Computed values

DFT (r2SCAN) run on a-InGaZnO4 model prepared by cooling at 270 K/ps, In atom (bonded to 5 O; to 6 O without the defect; 2.60 Å from the defect) at an O vacancy holding one H (charge +1; as H on metal; the missing O was bonded to 1 In and 3 Zn; nearest metals Zn at 1.9 Å, Zn at 2.3 Å, In at 2.6 Å, Zn at 2.9 Å and Ga at 3.2 Å) (remark: not checked against measurements; a learned potential made the glass; includes a lasting rearrangement of the glass; without the cell's charged background, about 0.2 eV higher per unit of positive charge; with the core hole its sign may differ) finished: In 1s BE shift (initial state only) vs. mean In BE of the defect-free film = -0.23 eV, initial-state ΔBE(In 1s) vs. the same atom without the defect = 0.13 eV